Within LDA on r2SCAN+rVV10 geometries, a wurtzite-phase Zn$_{0.67}$Mg$_{0.33}$O (0001) layer between two grounded Si-terminated CoSi$_2$ (111) contacts (8 cation planes thick, ordered alloy with zigzag chains of the rarer cation, fluorite-type CoSi2 strained to fit the film, single domain) (remark: the same calculation in HSE06 missed its lab check; an electrode reconstructed; an interface reacted; a band edge is near the Fermi level in r2SCAN+rVV10, so carriers may spill into the film) is found to have an E$_C$ − E$_F$ at the interface that the polarisation points away from of -0.49 eV, a conduction-band offset from the electrode Fermi level (P toward the interface) of -0.21 eV, a φ$_{Bp}$ at the interface where P points from the electrode into the film of 2.14 eV and a φ$_{Bp}$ at the interface where P points from the film into the electrode of 1.86 eV.

Within TASK on r2SCAN+rVV10 geometries, a polar o-phase (Pca21) Hf$_{0.5}$Zr$_{0.5}$O$_2$ (111) layer between two grounded Rh (111) contacts (6 cation planes thick, ordered alloy, fcc Rh strained to fit the film, abrupt single-domain model, polarization counted from cubic fluorite, with 1 O added for each outermost cation at its top interface, polarized away from the top interface) (remark: the same calculation in HSE06 missed its lab check) is found to have an E$_C$ − E$_F$ at the interface that the polarisation points away from of 3.35 eV, a conduction-band offset from the electrode Fermi level (P toward the interface) of 2.56 eV, a φ$_{Bp}$ at the interface where P points from the electrode into the film of 1.90 eV and a φ$_{Bp}$ at the interface where P points from the film into the electrode of 2.69 eV.

a parallel-plate capacitor of wurtzite-type Al$_{0.67}$Sc$_{0.33}$N(0001) with both Pt(111) plates grounded (8 cation planes thick, ordered alloy (minority cations in zigzag chains), epitaxially strained fcc Pt, ideally abrupt interfaces, single polar domain, Al as the top electrode's first atomic plane, P down, away from the top interface) was studied in r2SCAN+rVV10 (remark: the same calculation in HSE06 missed its lab check; an electrode reconstructed), where its E$_C$ − E$_F$ at the interface that the polarisation points away from equals 2.16 eV, its conduction-band offset from the electrode Fermi level (P toward the interface) equals 2.19 eV, its φ$_{Bp}$ at the interface where P points from the electrode into the film equals 1.17 eV and its φ$_{Bp}$ at the interface where P points from the film into the electrode equals 1.14 eV.

Within PBEsol with a finer k-mesh on r2SCAN+rVV10 geometries, a shorted capacitor of wurtzite Al0.67Sc0.33N (0001) between Mo(110) electrodes (8 cation planes thick, ordered alloy with zigzag chains of the rarer cation, bcc Mo strained to fit the film, abrupt single-domain model, with W in place of the metal of the electrode's first plane at its top interface, polarized toward the top interface) (remark: the same calculation in HSE06 missed its lab check) is found to have an E$_C$ − E$_F$ at the interface that the polarisation points away from of 0.85 eV, a conduction-band offset from the electrode Fermi level (P toward the interface) of 1.23 eV, a φ$_{Bp}$ at the interface where P points from the electrode into the film of 2.02 eV and a φ$_{Bp}$ at the interface where P points from the film into the electrode of 1.64 eV.

Within RPBE on r2SCAN+rVV10 geometries, a polar o-phase (Pca21) Hf$_{0.5}$Zr$_{0.5}$O$_2$ (111) layer between two grounded Ir (111) contacts (6 cation planes thick, ordered alloy, fcc Ir strained to fit the film, abrupt single-domain model, polarization counted from cubic fluorite, with 1/2 O removed and 1/2 F added for each outermost cation at its top interface, polarized toward the top interface) (remark: the same calculation in HSE06 missed its lab check) is found to have an E$_C$ − E$_F$ at the interface that the polarisation points away from of 1.85 eV, a conduction-band offset from the electrode Fermi level (P toward the interface) of 1.84 eV, a φ$_{Bp}$ at the interface where P points from the electrode into the film of 2.25 eV and a φ$_{Bp}$ at the interface where P points from the film into the electrode of 2.27 eV.